DFT results

LDA gives a neutral Te vacancy (site 1 of 4) in WMo3Te8 [P-6m2] (36-atom cell) a total spin moment ms of the cell of 1.999 μB and a max. atomic spin moment ms of 0.649 μB.
PBEsol gives a (1 0 0)-oriented surface of Au3In [Pmmn, orthorhombic] (d_slab = 7.1 Å) a surface energy per unit area of 0.9 J/m2.